Computed values

With HSE06 on r²SCAN geometries, we obtain for an O atom (bonded to 3 Ga; 2.57 Å from the defect) at an O vacancy holding two H (charge +2; as one H on metal and a hydroxyl; the missing O was bonded to 3 Ga; nearest metals Ga at 1.6 Å, Ga at 2.0 Å, Ga at 2.7 Å, Ga at 3.4 Å and Ga at 3.4 Å) in amorphous Ga-Zn-O with Ga:Zn = 2:1 (remark: such values missed their lab check; a learned potential made the glass; includes a lasting rearrangement of the glass) a quadrupole coupling C_Q of ¹⁷O of 6.03 MHz.
Calculations on an O atom (bonded to 3 Ga at 1.82 to 2.00 Å) in amorphous 1:2:1 indium-gallium-zinc oxide (sample 3, generated by quenching, no defect introduced) with r²SCAN with semicore states (remark: such values missed their lab check; a learned potential made the glass) yield a quadrupole coupling C_Q of ¹⁷O of 5.53 MHz.
Calculations on an O atom (bonded to 4 In; 3.93 Å from the defect) at interstitial H (charge +1; as a hydroxyl; nearest metals In at 2.4 Å, In at 2.5 Å, Ga at 2.6 Å, In at 2.8 Å and In at 3.0 Å) in amorphous 2:1:1 indium-gallium-zinc oxide with LAK on r²SCAN geometries (remark: such values missed their lab check; a learned potential made the glass; the sign means little, as η is near 1) yield a quadrupole coupling C_Q of ¹⁷O of -1.73 MHz.
With r²SCAN with semicore states, we obtain for an O atom (bonded to 1 In and 2 Zn at 1.85 to 2.03 Å) in low-density amorphous structure of InGaZnO4 at 5.53 grams per cubic centimetre (sample 4, generated by quenching, no defect introduced) (remark: such values missed their lab check; a learned potential made the glass) a quadrupole coupling C_Q of ¹⁷O of 4.95 MHz.
Calculations on an O atom (bonded to 4 In; 3.15 Å from the defect) at an O vacancy (charge 0; the missing O was bonded to 4 In; nearest metals In at 2.1 Å, In at 2.2 Å, In at 2.6 Å, In at 2.7 Å and Zn at 3.3 Å) in amorphous In-Zn oxide (In:Zn = 5:1) with LAK on r²SCAN geometries (remark: such values missed their lab check; a learned potential made the glass; the structure isn't a minimum in HSE06) yield a quadrupole coupling C_Q of ¹⁷O of 2.31 MHz.
Calculations on an O atom (bonded to 1 Ga and 2 Zn; 3.91 Å from the defect) at interstitial H (charge +1; as a hydroxyl; nearest metals In at 2.5 Å, In at 2.6 Å, Zn at 2.7 Å, In at 2.8 Å and Zn at 2.8 Å) in amorphous 1:1:2 indium-gallium-zinc oxide with HSE06 on r²SCAN geometries (remark: such values missed their lab check; a learned potential made the glass) yield a quadrupole coupling C_Q of ¹⁷O of 4.84 MHz.
With r²SCAN with semicore states, we obtain for an O atom (bonded to 2 In and 1 Ga at 1.81 to 2.15 Å) (the lower in coupling of 2 such) in amorphous 3:2:1 indium-gallium-zinc oxide (sample 1, generated by quenching, no defect introduced) (remark: such values missed their lab check; a learned potential made the glass) a quadrupole coupling C_Q of ¹⁷O of 4.11 MHz.
With LAK on r²SCAN geometries, we obtain for an O atom (bonded to 3 Ga; 3.58 Å from the defect) at interstitial H (charge -1; as H on metal; nearest metals Ga at 1.6 Å, Ga at 2.6 Å, Ga at 3.1 Å, Ga at 3.2 Å and Ga at 3.3 Å) in amorphous In-Ga-O with In:Ga = 1:5 (remark: such values missed their lab check; a learned potential made the glass; usually not the lowest form at this charge) a quadrupole coupling C_Q of ¹⁷O of 5.41 MHz.
With r²SCAN with semicore states, we obtain for an O atom (bonded to 2 Ga and 1 Zn at 1.85 to 2.05 Å) in amorphous Ga-Zn oxide (Ga:Zn = 1:2) (defect-free, quenched sample 2) (remark: such values missed their lab check; a learned potential made the glass) a quadrupole coupling C_Q of ¹⁷O of 5.56 MHz.
With HSE06 on r²SCAN geometries, we obtain for an O atom (bonded to 1 In and 2 Ga at 1.82 to 2.09 Å) in amorphous 1:3:2 indium-gallium-zinc oxide (sample 5, generated by quenching, no defect introduced) (remark: such values missed their lab check; a learned potential made the glass) a quadrupole coupling C_Q of ¹⁷O of 6.30 MHz.
Calculations on an O atom (bonded to 1 In and 2 Ga; 3.94 Å from the defect) at interstitial H (charge +1; as a hydroxyl; nearest metals In at 2.7 Å, In at 2.8 Å, In at 2.8 Å, In at 3.0 Å and In at 3.0 Å) in amorphous In-Ga-O with In:Ga = 3:1 with DFT-r2SCAN (remark: such values missed their lab check; a learned potential made the glass; includes a lasting rearrangement of the glass) yield a quadrupole coupling C_Q of ¹⁷O of 6.00 MHz and a field-gradient asymmetry η of 0.39.
With DFT-r2SCAN, we obtain for an O atom (bonded to 2 In and 2 Zn; 3.97 Å from the defect) at an O vacancy holding one H (charge -1; as H on metal; the missing O was bonded to 3 In and 1 Zn; nearest metals Zn at 1.8 Å, In at 1.8 Å, In at 2.2 Å, Zn at 2.9 Å and In at 3.2 Å) in amorphous In-Zn-O with In:Zn = 2:1 (remark: such values missed their lab check; a learned potential made the glass; it may ionize in a larger cell; metals trap two of the electrons, and in HSE06 such forms are almost never as stable as charge +1; the sign means little, as η is near 1) a quadrupole coupling C_Q of ¹⁷O of 3.18 MHz and a field-gradient asymmetry η of 0.91.
With LAK on r²SCAN geometries, we obtain for an O atom (bonded to 3 In; 3.35 Å from the defect) at an O vacancy holding one H (charge -1; as H on metal; the missing O was bonded to 3 In and 1 Ga; nearest metals In at 1.6 Å, In at 1.7 Å, In at 2.5 Å, In at 3.3 Å and In at 3.4 Å) in amorphous In-Ga-Zn oxide (In:Ga:Zn = 4:1:1) (remark: such values missed their lab check; a learned potential made the glass; it may ionize in a larger cell; metals trap two of the electrons, and in HSE06 such forms are almost never as stable as charge +1) a quadrupole coupling C_Q of ¹⁷O of 4.76 MHz.
With LAK on r²SCAN geometries, we obtain for an O atom (bonded to 4 Zn; 3.48 Å from the defect) at an O vacancy (charge 0; the missing O was bonded to 1 Ga and 2 Zn; nearest metals Zn at 1.5 Å, Ga at 1.6 Å, Zn at 1.8 Å, Zn at 3.4 Å and In at 3.6 Å) in amorphous In-Ga-Zn oxide (In:Ga:Zn = 1:1:4) (remark: such values missed their lab check; a learned potential made the glass; the sign means little, as η is near 1) a quadrupole coupling C_Q of ¹⁷O of -2.40 MHz.
With LAK on r²SCAN geometries, we obtain for an O atom (bonded to 1 In and 3 Zn; 3.04 Å from the defect) at an O vacancy holding one H (charge +1; as H on metal; the missing O was bonded to 1 In, 1 Ga and 1 Zn; nearest metals Ga at 1.8 Å, Zn at 2.0 Å, In at 2.5 Å, Zn at 3.3 Å and In at 3.8 Å) in amorphous In-Ga-Zn oxide (In:Ga:Zn = 5:1:6) (remark: such values missed their lab check; a learned potential made the glass) a quadrupole coupling C_Q of ¹⁷O of 1.28 MHz.
With DFT-r2SCAN, we obtain for an O atom (bonded to 2 In and 1 Ga; 3.80 Å from the defect) at an O vacancy holding two H (charge +2; as one H on metal and a hydroxyl; the missing O was bonded to 1 In and 2 Ga; nearest metals Ga at 1.8 Å, Ga at 1.9 Å, In at 2.4 Å, Ga at 3.4 Å and In at 3.8 Å) in amorphous In-Ga oxide (In:Ga = 1:1) (remark: such values missed their lab check; a learned potential made the glass) a quadrupole coupling C_Q of ¹⁷O of 4.54 MHz and a field-gradient asymmetry η of 0.22.
With HSE06 on r²SCAN geometries, we obtain for an O atom (bonded to 1 In, 1 Ga and 2 Zn; 3.82 Å from the defect) at interstitial H (charge +1; as a hydroxyl; nearest metals Zn at 2.4 Å, Zn at 2.5 Å, Zn at 2.6 Å, In at 2.8 Å and In at 3.6 Å) in amorphous In-Ga-Zn oxide (In:Ga:Zn = 4:2:3) (remark: such values missed their lab check; a learned potential made the glass; includes a lasting rearrangement of the glass) a quadrupole coupling C_Q of ¹⁷O of -1.40 MHz.
With LAK on r²SCAN geometries, we obtain for an O atom (bonded to 4 In and 1 Zn; to 3 In and 1 Zn without the defect; 3.00 Å from the defect) at interstitial H (charge -1; as H on metal; nearest metals In at 1.8 Å, Ga at 2.0 Å, Ga at 2.6 Å, Zn at 2.8 Å and In at 3.4 Å) in amorphous In-Ga-Zn oxide (In:Ga:Zn = 5:1:3) (remark: such values missed their lab check; a learned potential made the glass; usually not the lowest form at this charge) a quadrupole coupling C_Q of ¹⁷O of 3.08 MHz.
With HSE06 on r²SCAN geometries, we obtain for an O atom (neighbours Ga at 1.82 Å (which has 4 O), Zn at 1.98 Å (4 O), Zn at 2.16 Å (4 O), Zn at 2.19 Å (5 O); 2.8 Å from the defect) at an O vacancy holding one H (charge +1; as H on metal; the missing O was bonded to 2 Ga and 2 Zn; nearest metals Ga at 1.9 Å, Zn at 2.1 Å, Zn at 2.5 Å, Ga at 3.0 Å and Zn at 3.1 Å) in amorphous 1:3:6 indium-gallium-zinc oxide (remark: such values missed their lab check; a learned potential made the glass; the sign means little, as η is near 1) a quadrupole coupling C_Q of ¹⁷O of -3.12 MHz and a field-gradient asymmetry η of 0.98.
Calculations on an O atom (bonded to 3 Ga; 3.74 Å from the defect) at an O vacancy holding two H (charge 0; as two H on metals; the missing O was bonded to 2 In, 1 Ga and 1 Zn; nearest metals In at 1.8 Å, Ga at 2.1 Å, Zn at 2.4 Å, In at 2.4 Å and In at 3.4 Å) in amorphous 2:3:1 indium-gallium-zinc oxide with HSE06 on r²SCAN geometries (remark: such values missed their lab check; a learned potential made the glass) yield a quadrupole coupling C_Q of ¹⁷O of 5.61 MHz.
Calculations on an O atom (bonded to 1 In and 2 Ga; 3.85 Å from the defect) at an O vacancy holding one H (charge -1; as H on metal; the missing O was bonded to 1 In and 2 Ga; nearest metals Ga at 1.5 Å, In at 1.6 Å, Ga at 2.3 Å, Ga at 3.3 Å and Zn at 3.6 Å) in amorphous 1:4:1 indium-gallium-zinc oxide with LAK on r²SCAN geometries (remark: such values missed their lab check; a learned potential made the glass; metals trap two of the electrons, and in HSE06 such forms are almost never as stable as charge +1) yield a quadrupole coupling C_Q of ¹⁷O of 6.59 MHz.
Calculations on an O atom (bonded to 3 In and 1 Zn at 2.07 to 2.18 Å) in amorphous In-Zn-O with In:Zn = 1:3 (sample 4, generated by quenching, no defect introduced) with DFT-r2SCAN (remark: such values missed their lab check; a learned potential made the glass) yield a quadrupole coupling C_Q of ¹⁷O of 3.19 MHz and a field-gradient asymmetry η of 0.30.
With LAK on r²SCAN geometries, we obtain for an O atom (bonded to 1 In and 2 Zn at 1.94 to 2.08 Å) in amorphous In-Zn-O with In:Zn = 1:1 (sample 2, generated by quenching, no defect introduced) (remark: such values missed their lab check; a learned potential made the glass) a quadrupole coupling C_Q of ¹⁷O of 3.15 MHz.
Calculations on an O atom (bonded to 2 Ga and 1 Zn; 3.75 Å from the defect) at an O vacancy holding one H (charge +1; as H on metal; the missing O was bonded to 3 Ga; nearest metals Ga at 1.7 Å, Ga at 1.8 Å, Ga at 2.2 Å, Ga at 3.5 Å and Ga at 3.5 Å) in amorphous Ga-Zn-O with Ga:Zn = 5:1 with DFT-r2SCAN (remark: such values missed their lab check; a learned potential made the glass) yield a quadrupole coupling C_Q of ¹⁷O of 5.22 MHz and a field-gradient asymmetry η of 0.25.